Calculations on CaPdAuSi2 (F222, #22) with PET-MAD-S 1.6 (machine-learned potential) yield a ΔH_mix relative to CaPd2Si2 (I4/mmm) and CaAu2Si2 (I4/mmm) of -8.711 meV/atom.